We ran r2SCAN+U on Al2CrO5 [C2/c] (at 600 K) and found that its 50% thermal conductivity accumulation frequency at 100 nm grain size is 146 1/cm and its 90% thermal conductivity accumulation frequency at 100 nm grain size is 400 1/cm. We ran r²SCAN on ordered Cd0.5Zn0.5S [Pna2_1] and found that its stiffness matrix element C44 is 21.6 GPa, its stiffness matrix element C55 is 20.4 GPa and its stiffness matrix element C66 is 24.1 GPa. We ran r2SCAN with spin–orbit coupling on Na2AgSb [Cmcm] (remark: The undoped crystal's own electrons and holes change the coefficient by 10 μV/K or more up to 10¹⁸ per cm³ at 900 K, and the second set's often at heavier doping and lower temperature too. Those values hang on the gap, and on giving electrons and holes the same relaxation time. r2SCAN usually makes a gap too narrow. HSE06 gives these bands a gap of 0.99 eV) and found that its intrinsic Seebeck coefficient at 600 K with DOS scattering is -339 uV/K and its intrinsic Seebeck coefficient at 900 K with DOS scattering is -340 uV/K. We ran r²SCAN on LaGaOS2 [Pbcm] and found that its static εr is 22.4.